DFT results

Within HSE06 hybrid DFT, Mo incorporated on the W sublattice in WO3 in P212121, orthorhombic (1 of 8 replaced) (remark: doubtful: the cell isn't fully relaxed) is found to have a theoretical widest gap in the density of states around E_F of 2.908 eV and a theoretical energy gap between occupied and unoccupied states of 2.908 eV. When undoped WO3 (monoclinic, P21/c) is measured, the band gap is 2.8 eV.
The (110) surface plane of YScPt2 in Fm-3m, cubic (film thickness 4.8 Å) was studied in HSE06 hybrid DFT, where its theoretical band gap equals 0.0 eV.